## gas-phase protolysis MoO2Br2 + (CH3)3CNH2 → MoO2((CH3)3CNH)Br + HBr
ωB97M-V//ωB97X-D3(BJ) results
Eckart-barrier tunneling enhancement factor at the highest saddle point at 100 °C: 1.5
Eckart-barrier tunneling enhancement factor at the highest saddle point at 200 °C: 1.3
Eckart-barrier tunneling enhancement factor at the highest saddle point at 300 °C: 1.2
Eckart-barrier tunneling enhancement factor at the highest saddle point at 400 °C: 1.1

## gaseous Ni(CO)(thf), name: carbonyl(tetrahydrofuran)nickel
ωB97M-V//ωB97X-D3(BJ) results
remark: not checked against measurements
adiabatic ionization energy: 5.87 eV

## Al(100) + 18.9 O/nm² (adsorbed on the bare surface), removal of one surface atom as AlO(g), 1.27 nm² supercell
RPBE//r²SCAN+rVV10 results
remark: not checked against measurements; a rebuilt layer, which a real surface needn't reach; an upper bound
E_rem, lowest value among the sites found, any ligands sourced from the surface: 5.40 eV

## low-density amorphous structure of InGaZnO4 at 4.75 grams per cubic centimetre, Ga atom (bonded to 5 O at 1.85 to 2.00 Å), melt-quench model no. 1, without defects
LAK on r²SCAN geometries results
remark: such values missed their lab check; a learned potential made the glass
⁷¹Ga quadrupole coupling constant (C_Q): 17.2 MHz

## Mo(110), with half a layer of O in threefold hollows (2×1), surface Mo atom (bonded to O and 10 Mo, and to O and C of the adsorbate; 1.1 Å below the adsorbate-free surface's top heavy atom) beside intact adsorbed butanal, coverage 0.89 per nm²
r²SCAN on r²SCAN+rVV10 geometries results
Bader atomic charge q(Mo) in the electronic ground state: 0.72 e
Q_Bader of Mo (final state, incl. core-hole charge): 0.26 e

## otherwise H-terminated Si(110), band of the bend of SiH bonded to three Si (6 modes per cell) at the reacting site before the step SiH2Cl* → SiH* + HCl(g) (at two bonded surface atoms (Si-SiH2Cl and Si-H)), 1.3 nm² surface cell
r²SCAN+rVV10 results
harmonic band position averaged over modes with intensities as weights: 631 1/cm
harmonic frequency ω of the deuterated analog (D for H): 472 1/cm

## anatase-type TiO2 containing 1 interstitial H and 1 Ti-site La for every 8 formula units, space group P1, fully optimized lattice, most stable atomic arrangement found, axes referred to ideal anatase with a ≤ b
LDA results
remark: not checked against measurements
unit cell parameter a: 3.700 Å
b lattice parameter: 3.708 Å
lattice constant c: 10.385 Å
V/f.u.: 35.61 Å³
maximum angular distortion of the unit cell from 90°: 1.9 degrees

## reaction (Cp)* → CHCHCHCHCH* on Al/Rh-terminated RhAl(110)
harmonic transition-state theory on optB88-vdW//rev-vdW-DF2 results
remark: the same calculation in rev-vdW-DF2 missed its lab check on barriers
200 °C forward rate constant, log10(k/s⁻¹): -4.7
300 °C forward rate constant, log10(k/s⁻¹): -1.6
400 °C forward rate constant, log10(k/s⁻¹): 0.5
log₁₀ of the backward rate constant kb (s⁻¹) at 300 °C: 6.8

## NbAl3 in #139, F diffusing interstitially, highest-energy TS for 3D migration, F neighbors: 1 Al
r2SCAN results
minimum F-Al distance: 1.69 Å
shortest distance from F to any Al site of the undistorted host lattice: 1.19 Å
site-to-site distance d for the F jump: 1.69 Å

## reaction Ir(Cp)* + H* → Ir* + CpH* on Ir(111)
rev-vdW-DF2 results
remark: this method puts whole depositions too far uphill
ΔEr (each adsorbed species calculated separately): 0.94 eV

## gas-phase ligand-exchange reaction MoCl5 + SiH2I2 → MoCl4I + SiH2ClI
ωB97X-D3(BJ) results
Mo–Cl interatomic distance for the bond that reacts in the first reactant: 2.28 Å
Mo-Cl Mayer BO (reacting bond, reactant 1): 1.13
Hirshfeld charge of Mo in the first reactant: 0.65 e
Si–I bond length (reacting bond, second reactant): 2.41 Å
BO_Mayer(Si–I) of the reacting bond in reactant 2: 1.18
charge on the silicon centre in the second reactant by Hirshfeld partitioning: 0.24 e

## baddeleyite (ZrO2), substitutional Ge impurity at the Zr site (Ge_Zr), q = +1, S = 1/2, approximately C1 symmetry
DD-PBE0 on HSE06 geometries results
combined contribution of all germanium atoms to the net spin magnetisation: 0.00 electrons
combined contribution of all oxygen atoms to the net spin magnetisation: 1.04 electrons
combined contribution of all zirconium atoms to the net spin magnetisation: -0.04 electrons

## gaseous HfOI, name: iodooxohafnium
ωB97M-V without VV10//ωB97X-D3(BJ) results
dipole moment: 4.16 D

## transition state in the aqueous cleavage of the Sn-O bond of Sn(OH)3-OIn(OH)2(H2O) (a cluster model of an oxide of In, Ga, Zn or Sn, such as IGZO or ITO) by OH⁻, 3 further explicit waters, etchant at 1 mol/L, hydrolysis; at this point: Sn-O breaks
B3LYP-D4/C-PCM results
internuclear distance of the scissile Sn–O bond to the leaving group: 3.187 Å
magnitude of the unstable-mode frequency: 88 1/cm

## wurtzite GaN with Zn on 2.08% of the cation sites and O on 2.08% of the anion sites, no applied stress, one SQS realization with cell contents Ga47ZnN47O, uniformly poled (one domain)
r2SCAN results
remark: the same calculation in r2SCAN+rVV10 missed its lab check
piezoelectric strain constant d33: 2.5 pm/V
piezoelectric strain constant d31: -1.3 pm/V
piezoelectric strain constant d15: -3.0 pm/V
effective piezoelectric coefficient d33,f of a clamped film along c: 1.87 pm/V

## a-InGaZnO (In:Ga:Zn = 4:1:1), H atom (neighbours Zn at 1.99 Å (which has 4 O), In at 2.21 Å (4 O); nearest O at 2.35 and 2.38 Å) with the most spin in its sphere at interstitial H (charge 0; as H on metal; nearest metals Zn at 2.0 Å, In at 2.2 Å, Zn at 2.6 Å, In at 2.8 Å and In at 3.1 Å)
r2SCAN results
remark: a learned potential made the glass; the structure isn't a minimum in HSE06; this form is never the stable one in HSE06
l = 0 component of the spin population in the atom's PAW augmentation sphere: 0.276 electrons

## aqueous Si-Si cleavage reaction between HF and the Si(SiH3)3-SiH3 cluster model of silicon, 3 extra explicit H2O, [etchant] = 1 M, associative pathway
r²SCAN-D4/SMD//B3LYP-D4 results
remark: this method missed its lab check
Δ‡G at 25 °C (greatest increase from the reactants or any preceding local minimum): 146.5 kJ mol⁻¹
log10 of the Eyring rate constant per bond (s⁻¹) at 25 °C and 1 M etchant: -12.9

## hydroxylated monoclinic HfO2(-111), with 2.3 terminal OH and 2.3 bridging OH per nm², C atom (in C13H17HfO; bonded to 3 H and C; one of 2 alike) of the adsorbed product of the step O-H* + Hf(MeCp)2Me(OMe) → O-Hf(MeCp)2(OMe)* + CH4, coverage 0.76 per nm²
HSE06 ΔSCF on r²SCAN+rVV10 geometries results
remark: its lab check passed, but had no case like this; the product may have lower forms
EB(C 1s) (adsorbate-free surface E_vac = 0, calibrated to one experimental line): 290.30 eV

## additional lithium atom in an a-C:H matrix with 36 atomic percent hydrogen, charge state +1, averaged over cells
r²SCAN+rVV10 on r²SCAN geometries results
remark: not checked against measurements; the glass is a bond-switching model
migration energy barrier to a distance of 10 Å, referenced to the lowest site: 1.03 eV

## amorphous Al2O3 with 7.2 OH per nm², reaction Mo(CO)6 → Mo(CO)5* + CO at a full inhibitor layer of 1-octanethiol (bound by OctSH + OH* → C8H17S* + H2O; 4.5 per nm²), less one molecule per cell,, 1.11 nm² cell, gas at 10 Pa
transition-state theory on r²SCAN+rVV10 results
remark: not checked against measurements; from a constrained structure, not a true saddle; one patch of a glass that a learned potential made; the final products' energy is unknown; the slab has a lower form; with estimated vibrations
log10(net TOF / s⁻¹) at 150 °C, without competing reactions: -47.2
log10(net TOF / s⁻¹) at 250 °C, without competing reactions: -38.2
log10(net TOF / s⁻¹) at 350 °C, without competing reactions: -32.1

## C_S defect in a free-standing 1T-HfS2 monolayer
rev-vdW-DF2 results
remark: one charge is never the lowest in HSE06 (negative U); such values missed their lab check
charge-state transition level (-/2-) referenced to the VBM: 0.65 eV
charge-state transition level (-/2-) under the CBM: 0.57 eV
(-1/-2) transition level referenced to vacuum: -5.87 eV

## fluorinated monoclinic ZrO2(-111), with 18.0 F per nm², reaction Zr* + 4 F* + 2 Ga(NMe2)3(g) → Zr vacancy + ZrF2(NMe2)2(g) + 2 GaF(NMe2)2(g) at a top Zr atom (originally bonded to already come out onto the surface, 6.4 Å from its site, and has 6 F), in a rebuilt form of the surface, 1.33 nm² cell
ωB97M-V//r²SCAN+rVV10 results
remark: r2SCAN+rVV10 missed its lab check on which materials etch; the surface has many rebuilt forms, and lower ones may exist; the surface is metastable, as it has a lower form
overall reaction energy, normalized per atom removed: 3.48 eV

## clean RuAl(110) slab, surface Ru atom (bonded to 6 Al and 4 Ru, and to 2 F of the adsorbate; 0.1 Å above the adsorbate-free surface's top heavy atom) beside reacted CF3 (split into CF (on Ru) and 2 × F (on Al and Ru)), areal coverage of 1.00 per square nanometer
PBEsol ΔSCF on r²SCAN+rVV10 geometries results
remark: its lab check passed, but had no case like this; its calibration, in a metal, may not carry over; other products may be lower
Ru 3d5/2 core-level binding energy relative to EF (calibrated against one experimental peak): 278.60 eV

## Cu2O(100) with 5.6 bridging OH per nm² (a model of copper's native oxide), reaction C4H10O3P* + H2O → BuPO3H2 + OH* at a full inhibitor layer of butylphosphonic acid (bound by BuPO3H2 + OH* → PC4H10O3* + H2O; 5.6 per nm²), 1.43 nm² cell
r²SCAN+rVV10 results
partial charge of the reacting H atom at the transition state from Bader analysis: 0.66 e